ordered ScTa0.5Nb0.5O4 [Pnc2, #30], +2.4% biaxial strain in the (001) plane, other dimensions held
functional: r2SCAN
mean nearest-neighbour distance: 1.986 Å
d_min(Nb–first shell): 1.895 Å
d_max from Nb to its first coordination shell: 2.192 Å

Ir7Pd2 [P-62m, #189], on the lattice of Ni7Pd2
functional: PBEsol
mean nearest-neighbour distance: 2.447 Å
d_avg (Ir site to first-shell neighbours): 2.558 Å

HfNb2Pd15Si3 [Cmmm, #65], +1.6% uniaxial strain along [010], other dimensions held
functional: r2SCAN
mean nearest-neighbour distance: 2.559 Å
d_min(Si–first shell): 2.461 Å
d_max from Si to its first coordination shell: 2.470 Å

Au2InPd7Sn2 [Cm, #8], on the lattice of Au2AgPd7Sn2
functional: r2SCAN
mean nearest-neighbour distance: 2.735 Å
mean In-site bond distance (CN = 12): 2.888 Å

ordered Ge0.4Si0.6 [Imma, #74], +2% biaxial strain in the (010) plane, other dimensions held
functional: r2SCAN
mean nearest-neighbour distance: 2.407 Å
d_min(Si–first shell): 2.384 Å
d_max from Si to its first coordination shell: 2.440 Å

TiRuAl5 [P4/mmm, #123], -3% biaxial strain in the (001) plane, other dimensions held
functional: r2SCAN
mean nearest-neighbour distance: 2.528 Å
d_min(Ru–first shell): 2.432 Å
d_max from Ru to its first coordination shell: 2.432 Å

TiCu2Pt [P4/mmm, #123], on the lattice of TiRu2Pt
functional: PBEsol
mean nearest-neighbour distance: 2.696 Å
mean Cu-site bond distance (CN = 12): 2.707 Å

KFeSe2 [C2/c, #15], +1.5% biaxial strain in the (001) plane, other dimensions held
functional: r2SCAN
mean nearest-neighbour distance: 2.626 Å
d_min(K–first shell): 3.430 Å
d_max from K to its first coordination shell: 3.630 Å

Al7NP6 [R3m, #160], on the lattice of Ga7NP6
functional: r2SCAN
mean nearest-neighbour distance: 2.262 Å
d_avg (Al site to first-shell neighbours): 2.308 Å

Zr2PtIr3Si4 [P-4m2, #115], on the lattice of Zr2PtNi3Si4
functional: r2SCAN
mean nearest-neighbour distance: 2.384 Å
d_avg (Ir site to first-shell neighbours): 2.281 Å

Ba2Sc2S5 [Ima2, #46], on the lattice of Ba2Lu2S5
functional: PBEsol
mean nearest-neighbour distance: 2.642 Å
d_avg (Sc site to first-shell neighbours): 2.549 Å

ordered W0.6Mo0.4 [Fmmm, #69], +1.5% uniaxial strain along [001], other dimensions held
functional: r2SCAN
mean nearest-neighbour distance: 2.747 Å
d_min(W–first shell): 2.747 Å
d_max from W to its first coordination shell: 2.766 Å